Ru5Co3 (No. 229) / GGA-PBEsol (remark: doubtful; without LO-TO splitting) / highest zone-center phonon: 258 cm-1
La3CuZn2CdSi2 (Amm2) / PET-MAD-S 1.6 (machine-learned potential) (remark: without LO-TO splitting) / highest zone-center phonon: 242 cm-1
ordered Sr0.5Ba0.5O2 (No. 12) / MACE-MPA-0 (machine-learned potential) (remark: without LO-TO splitting) / highest zone-center phonon: 900 cm-1
HfZr3Si2C6 (No. 156) / PET-MAD-S 1.6 (machine-learned potential) (remark: without LO-TO splitting) / highest zone-center phonon: 865 cm-1
C3S8 (No. 2), at p = 2 GPa / MACE-MPA-0+D3(BJ) (machine-learned potential) (remark: without LO-TO splitting) / highest zone-center phonon: 1411 cm-1
Cd3Zn3SSe5 (P3m1) / GGA-PBEsol (remark: without LO-TO splitting) / highest zone-center phonon: 290 cm-1
Cs2MoI6 (No. 164) / SevenNet-0 (machine-learned potential) (remark: without LO-TO splitting) / highest zone-center phonon: 151 cm-1
MgSn4Te5 (No. 87) / GGA-PBEsol (remark: without LO-TO splitting) / highest zone-center phonon: 173 cm-1
Ti4IrRh3As4 (No. 215) / PET-OMAD-S+D3(BJ) (machine-learned potential) (remark: without LO-TO splitting) / highest zone-center phonon: 310 cm-1
C4H6O2Se2 (No. 2), fixed C4H6O2S2 cell / r2SCAN+D3(BJ) (remark: without LO-TO splitting) / highest zone-center phonon: 3174 cm-1
Au2In2SnSb (No. 160) / HSE06 hybrid DFT (remark: without LO-TO splitting) / highest zone-center phonon: 130 cm-1
CoCu3Sn4 (No. 123) / MACE-MPA-0 (machine-learned potential) (remark: doubtful: it relaxed to a cell whose proportions differ from the given one's by over 8%; without LO-TO splitting) / highest zone-center phonon: 148 cm-1